Formula; Symmetry; System; Theory; Remark; Result; experiment
ZrVPt₄Ga₂; P6̄m2; m/n superlattice, m = 1, n = 1; DFT (PBEsol); -; "electronic density of states near the Fermi level (within about 0.4 eV) 0.524 states/eV per atom; Voigt–Reuss–Hill shear modulus 53.71 GPa; E_Hill 148.2 GPa; largest normal-mode wavenumber at the simulation cell's Brillouin-zone center 238.5 1/cm; polycrystalline Poisson's ratio ν (Hill average) 0.380; polycrystalline longitudinal elastic wave velocity vl 4.498 km/s"; -
Ag₂Sb₂TeSe; P2₁/c; m/n superlattice, m = 2, n = 2; MS-PBEl; -; calculated band gap 0.00 eV; -
Ca₂SnPbAsP; P4mm; m/n superlattice, m = 1, n = 1; DFT-LDA; doubtful: it includes the strain energy of another functional's geometry; formation energy per atom -0.73 eV/atom; -
MoCrNi; Imma; -; PET-OMat-S (machine-learned potential); -; Debye temperature derived from elastic moduli 464.4 K; -
PtSi₂; Fm3̄m; -; r2SCAN meta-GGA; -; formation energy per atom -0.43 eV/atom; -
Nb₅Mn; Cmmm; -; AM05; -; electronic density of states near the Fermi level (within about 0.4 eV) 1.060 states/eV per atom; -
Hf2Zr2C2SeS; P3m1; 2 + 2 superlattice; HSE06 hybrid DFT; -; calculated band gap 0.00 eV; -
CsRbMg₂Sb₂; P4mm; -; HSE06 hybrid DFT; -; calculated band gap 1.50 eV; -
Ti₂As; I4/mmm; -; DFT (PBEsol); -; formation energy per atom -0.91 eV/atom; -
TaIr3; P63/mmc; -; r2SCAN meta-GGA; -; electronic density of states near the Fermi level (within about 0.4 eV) 0.362 states/eV per atom; -
PdPtB; Pmn21; 1 + 1 superlattice; DFT (PBEsol); -; formation energy per atom -0.29 eV/atom; -
V₂Ru₃Ir₃; R3̄m; m/n superlattice, m = 2, n = 2; r2SCAN meta-GGA; -; electronic density of states near the Fermi level (within about 0.4 eV) 0.781 states/eV per atom; -
Sr2VO3; P-3m1; -; MACE-MPA-0 (machine-learned potential); not the ground state; "Voigt–Reuss–Hill shear modulus 70.01 GPa; E_Hill 172.9 GPa; C11 192.9 GPa; C12 66.40 GPa; C13 65.04 GPa; C33 200.5 GPa"; -
TaTiW₂; P4/mmm; m/n superlattice, m = 1, n = 1; r2SCAN meta-GGA; -; "reflectance at 589 nm 47.04 %; index of refraction n for 193 nm light 1.151; extinction coefficient κ (λ = 193 nm) 3.131"; -
TaPtSe3Te; P3m1; -; optB88-vdW; doubtful: it includes the strain energy of another functional's geometry; formation energy per atom -0.43 eV/atom; -
CuInSeS; Pmm2; 1 + 1 superlattice; r2SCAN meta-GGA; -; "calculated density 5.260 g cm⁻³; mean nearest-neighbour distance 2.389 Å; lattice parameter a 4.014 Å; unit-cell edge length b 4.032 Å; c-axis lattice parameter 5.645 Å; average distance between S and its 4 nearest neighbours 2.406 Å"; -
VFeNiPt; P4/mmm; m/n superlattice, m = 1, n = 1; rMS-RPBEl; doubtful: it includes the strain energy of another functional's geometry; formation energy per atom -0.34 eV/atom; -
LaAuO₃; Ama2; -; DFT (PBEsol); -; 50th-percentile optical transition energy 5.998 eV; -
PbAt₂; -; sheet, 180°-twisted bilayer with At directly above non-interfacial At; r²SCAN+rVV10; -; electron affinity (EA) 3.82 eV; -
HfTiCo2Pd2In2; P4/nmm; 2 + 2 superlattice; PET-OMat-S (machine-learned potential); -; "C44 73.48 GPa; polycrystalline Poisson's ratio ν (Hill average) 0.367; polycrystalline longitudinal elastic wave velocity vl 4.387 km/s; transverse elastic wave velocity in the polycrystal 2.010 km/s; Debye temperature derived from elastic moduli 267.7 K"; -
LaFeGe₃; I4mm; -; DFT (PBEsol); -; formation energy per atom -0.61 eV/atom; -
LaAlSe₂; Pm; -; PBEsol+D3(BJ); -; calculated band gap 0.17 eV; -
LiIn₂AsS₂; I4̄m2; -; DFT-LDA; -; average volume per atom 23.6 Å3/atom; -
PbCu₂O₃; Pmmn; -; HSE06 hybrid DFT; doubtful: it relaxed to a cell whose proportions differ from the given one's by over 8%; formation energy per atom -0.56 eV/atom; -
NiSnBi2; P3m1; -; DFT (PBEsol); -; formation energy per atom 0.28 eV/atom; -
Ti₂GaO; P6₃/mmc; -; r²SCAN+D3(BJ); -; average volume per atom 12.5 Å3/atom; -
Li₂TaNbFe₂Sn₂; P4̄m2; m/n superlattice, m = 1, n = 1; DFT-LDA; -; harmonic mean of the directional hole effective masses 0.911 m_0; -
NbTe2; P-6m2; -; OFR2; -; calculated band gap 0.00 eV; NbTe2 (phase not stated): band gap = 0 eV (metallic, no gap)
SrLaLiSTe2; Cmcm; -; vdW-DF2; -; calculated band gap 1.12 eV; -
AlB2-type CrB₂; P6/mmm; -; r2SCAN meta-GGA; doubtful; orbital moment m_orb of the most strongly magnetic element -0.014 Bohr magnetons; -
chalcopyrite CuGaSe2; I-42d; -; TASK; -; harmonic mean of the directional hole effective masses 0.356 m_0; hole mass = 1.2 m_e
AuSn₂; Fm3̄m; -; HSE06 hybrid DFT; -; calculated band gap 0.00 eV; AuSn2 (Pbca): band gap = 0 eV (a metal, no gap)